Simulation summary

Formula & Space group & Functional & Remark & Highest zone-center phonon [cm⁻¹] \\
\hline
Au1 Cu1 Sn2 & P$\bar{3}$m1 & PET-OMat-S (machine-learned potential) & without LO-TO splitting & 201 \\